First-principles data

| crystal | case | theory | remark | result |
|---|---|---|---|---|
| Ge(110):H | neutral Si atom on Ge's site, 1.36 nm² surface cell | r2SCAN+rVV10 | - | average Si–host bond length in the topmost atomic layer 2.39 Å; average Si–host bond length for Si in the second atomic layer 2.40 Å; mean Si–host bond length d_avg at a site in the third atomic layer 2.41 Å; mean length of the Si atom's bonds to the host (in the fourth atomic layer) 2.41 Å; average bond length between a Si atom in the sixth atomic layer and its host neighbors 2.41 Å |
| reaction SiCl3CH2CHCH2(a) → SiCl2CH2CHCH2(a) + Cl(a) on δ-Ni2Si(100), Ni termination, b < a < c axis convention | - | optB88-vdW//rev-vdW-DF2 | the same calculation in rev-vdW-DF2 missed its lab check | forward activation barrier from the adsorbed reactant 0.39 eV; saddle-point energy with respect to the gaseous reactant -1.37 eV |
| third intermediate in the aqueous cleavage of the Si-O bond of Si(OSiH3)2(OH)-OSiH3 (a cluster model of SiO2) by NH2O⁻ | 3 further explicit waters, etchant at 1 mol/L, associative path; at this point: adduct | ωB97M-V/SMD//B3LYP-D4 | - | WBI(Si–O_leaving) 0.53; IAO charge on the central Si atom 1.84 e; intrinsic atomic orbital (IAO) charge of the departing oxygen -1.02 e |
| Ge(111), with one H on each top Ge atom | etch step (*Ge)GeHCl2 + HF(g) → *GeH + GeHCl2F(g) (HF breaking the last Ge-Ge back bond), 1.25 nm² cell | r2SCAN+rVV10 | - | length of the newly formed Ge–H bond in the product 1.54 Å |
| indium gallium oxide (amorphous, 1 In per 2 Ga) | Ga atom (bonded to 5 O at 1.86 to 2.08 Å), quenched, defect-free, sample ID 2 | LAK on r2SCAN geometries | such values missed their lab check; a learned potential made the glass | ⁷¹Ga quadrupole coupling constant (C_Q) -15.7 MHz |
| underdense amorphous InGaZnO4 of density 4.75 g/cm³ | Ga atom (bonded to 4 O; 3.94 Å from the defect) at an O vacancy holding one H (charge +1; as H on metal; the missing O was bonded to 1 Ga and 2 Zn; nearest metals Ga at 1.8 Å, Zn at 2.1 Å, Zn at 2.8 Å, In at 3.1 Å and Ga at 3.7 Å) | r2SCAN | such values missed their lab check; a learned potential made the glass; the sign means little, as η is near 1 | ⁷¹Ga quadrupole coupling constant (C_Q) 10.6 MHz; electric field gradient asymmetry parameter 0.92 |
| nitrogen substituting for oxygen in amorphous indium zinc oxide with In:Zn = 1:5 | O site originally coordinated by Zn (1.94 Å) and two In (2.09, 2.25 Å), E_F at the CBM, referenced to ½N2 and ½O2 | HSE06 | a learned potential made the glass; not checked against measurements, and a related check on crystals missed; one site in one model; may include the glass's own relaxation | energy required to form the defect in charge state +1 4.50 eV; energy required to form the defect in charge state -1 3.90 eV |
| hydroxylated monoclinic HfO2(001), with 7.6 bridging OH per nm² | band of the O-H stretch of hydrogen-bonded OH bonded to two Hf (the lower in wavenumber of 2 such; one mode per cell) at the reacting site after the step O-H* + SiMe3(NMe2) → O-SiMe3* + HNMe2, 1.1 nm² cell | r2SCAN+rVV10 | such values missed their lab check in r2SCAN+rVV10; the product may have lower forms; rough for a hydrogen-bonded group | anharmonic wavenumber estimated from a Morse potential 2993 1/cm |
| dissociation of adsorbed CH3CHCH2 into adsorbed CH3CCH2 and H on Mo(110) | - | RPBE//rev-vdW-DF2 | not checked against measurements | reaction energy for separately adsorbed reactants and products -0.40 eV |
| gas-phase dissociative electron attachment e⁻ + Mo(NtBu)2(OH) → Mo(NtBu)2 + OH⁻ | - | PBE0-D3(BJ)//ωB97X-D3(BJ) | not checked against measurements; a ground state's spin is unsure | thermochemical threshold at 0 K 3.14 eV |
| splitting of a free SbFCl2 molecule into neutral SbCl2 and F fragments | - | r2SCAN-D4//ωB97X-D3(BJ) | not checked against measurements | BDE at 0 K 4.63 eV |
| the gas-phase dissociative ionization e⁻ + InCl3(OMe2) → InCl2(OMe2)⁺ + Cl + 2 e⁻ | - | ωB97M-V//ωB97X-D3(BJ) | not checked against measurements | thermochemical threshold at 0 K 10.90 eV |